First-principles data

compound & symmetry & case & method & remark & strain normal to the (001) plane [%] \\
\hline
ZrHf2Sr3O9 & P4/mmm & (001) biaxial strain, ε = -3% & r2SCAN meta-GGA & - & 1.450 \\
RbCsClI & P4mm & (001) biaxial strain, ε = -1.2% & DFT (PBEsol) & - & 0.923 \\
t-zirconium(IV) oxide & - & (001) biaxial strain, ε = -1.6% & DFT (PBEsol) & - & 0.751 \\
Pd2LaSi2 & I4/mmm & (001) biaxial strain, ε = +1.5% & DFT (PBE) & - & -1.493 \\
germanium disulphide & P4_2/nmc & (001) biaxial strain, ε = -3% & PBE+D3(BJ) & - & 2.728 \\
NbZrO4 & P-4m2 & (001) biaxial strain, ε = +1.5% & r2SCAN meta-GGA & - & -0.707 \\
Zr2Hf3O10 & I4/mmm & (001) biaxial strain, ε = +1.5% & r2SCAN meta-GGA & - & -0.507 \\
CuPb2TeO6 & I4/m & (001) biaxial strain, ε = +1% & r2SCAN meta-GGA & - & -1.456 \\
Pt2Co3Mn3 & P4mm & (001) biaxial strain, ε = +2% & DFT (PBE) & not the ground state & -2.692 \\
Co5Ge2Si3 & P4/mmm & (001) biaxial strain, ε = +1% & DFT (PBE) & - & -1.242 \\
manganese nickel nitride & P-4m2 & (001) biaxial strain, ε = -2.4% & DFT (PBEsol) & - & 1.400 \\
D022 vanadium trialuminide & - & (001) biaxial strain, ε = +1.2% & r2SCAN meta-GGA & - & -0.447 \\
lithium indate & P4/nmm & (001) biaxial strain, ε = +0.75% & PBE+D3(BJ) & - & -0.493 \\
argutite (germanium(IV) oxide) & - & (001) biaxial strain, ε = +1.6% & DFT (PBE) & - & -0.901 \\
MnLiAs & P4/nmm & (001) biaxial strain, ε = +0.5% & DFT (PBEsol) & - & -0.324 \\
Co5Fe2 & I4/mmm & (001) biaxial strain, ε = -1% & DFT-LDA & doubtful & 0.885 \\
YInN2 & P4/mmm & -1% biaxial strain in the (001) plane & DFT (PBEsol) & - & 0.679 \\
VYAs2 & P4/mmm & (001) biaxial strain, ε = -3% & DFT (PBEsol) & - & 0.546 \\
ditantalum silicide & I4/mcm & (001) biaxial strain, ε = +1% & DFT (PBEsol) & - & -0.785 \\
InSc2YN4 & I-4m2 & (001) biaxial strain, ε = +2.25% & DFT (PBEsol) & - & -1.395 \\
AlLaSi & I4_1md & (001) biaxial strain, ε = +1% & DFT (PBE) & - & -0.547 \\
Al10AgCuNb2Ta2 & I4/mmm & (001) biaxial strain, ε = +1% & DFT (PBE) & - & -0.721 \\
Cr2GdKO6 & P4/mmm & (001) biaxial strain, ε = -1.5% & DFT (PBE) & - & 1.312 \\
Rb2MgZnF6 & P4/mmm & -0.75% biaxial strain in the (001) plane & DFT (PBEsol) & - & 0.600 \\
CuSn3O4 & P4mm & +0.5% biaxial strain in the (001) plane & rev-vdW-DF2 & - & -0.592 \\
LiNaO & P4/nmm & -0.8% biaxial strain in the (001) plane & DFT (PBEsol) & - & 0.608 \\
Fe3SSe2 & P4/nmm & +1.6% biaxial strain in the (001) plane & rev-vdW-DF2 & - & -1.770 \\
Zr3Nb3C2N4 & P4mm & -1.5% biaxial strain in the (001) plane & DFT (PBE) & - & 0.534 \\
Ag13Mg3 & P4mm & (001) biaxial strain, ε = -2% & DFT (PBEsol) & - & 2.603 \\
CuAu-ordered GaInSb2 & P-4m2 & (001) biaxial strain, ε = +1% & DFT-LDA & - & -1.060 \\
PtCuSn2 & Pnnm & +3% biaxial strain in the (001) plane & DFT (PBE) & doubtful & -3.433 \\
stannite HgCu2SiTe4 & - & (001) biaxial strain, ε = -3.6% & DFT (PBEsol) & - & 4.556 \\